Computed values

formula & functional & result \\
\hline
TiB2(0001) on Hf5Ge3(0001) & r2SCAN+rVV10 & work per unit area to separate the interface into two free surfaces 5.41 J m⁻²; d_min (film–substrate) 2.31 Å; CPD 3.04 eV \\
GaN(10-10) with a Ta2C overlayer & r2SCAN & interfacial energy 1.09 J m⁻² \\